| Formula | Case | Functional | Remark | Result |
|---|---|---|---|---|
| aqueous reaction of the HF2⁻ ion with GeF3-NH2 (a model cluster for the oxidised surface of germanium nitride) that breaks the Ge–N bond | 3 further explicit waters, etchant at 1 mol/L, a second alternative to the lowest path found, associative path | PBE0-D3(BJ)/SMD//B3LYP-D4 | this method missed its lab check; rough, as a constrained structure stands in for a saddle | overall free-energy barrier ΔG‡ (25 °C, largest climb from the reactants or any earlier minimum) 87.4 kJ/mol |
| GaN etching by aqueous HF2⁻ plus NH4⁺ (cluster Ga(OH)2(H2O)-NHGa(OH)2(H2O), Ga-N bond broken) | 3 further explicit waters, etchant at 1 mol/L, its parts already together, an alternative to the lowest path found, a path on which the metal first binds the new group | r²SCAN-D4/SMD//B3LYP-D4 | this method missed its lab check; the metal has fewer neighbors than in many solids, so may react far more easily than its film; the metal may hold too few waters; ωB97M-V's barriers on metals are below measured ones; forms with a further bridge, which can be much lower, were left out | overall free-energy barrier ΔG‡ (25 °C, largest climb from the reactants or any earlier minimum) 75.3 kJ/mol |
| hydrolysis of the Si–O bond of Si(OH)3-OH in aqueous solution | 6 further explicit waters, in pure water, associative path | PBE0-D3(BJ)/SMD//B3LYP-D4 | this method missed its lab check | overall free-energy barrier ΔG‡ (25 °C, largest climb from the reactants or any earlier minimum) 71.0 kJ/mol; common logarithm of the transition-state theory (TST) rate per bond per second in pure water at 25 °C 0.4 |
| aqueous cleavage of the Si-C bond of SiF3-CH=CH2 (a cluster model of a low-k film, as made or after a plasma) by water | 3 further explicit waters, in pure water, associative path | LC-ωPBE-D3(BJ)/SMD//B3LYP-D4 | this method missed its lab check | overall free-energy barrier ΔG‡ (25 °C, largest climb from the reactants or any earlier minimum) 114.8 kJ/mol; common logarithm of the transition-state theory (TST) rate per bond per second in pure water at 25 °C -7.3 |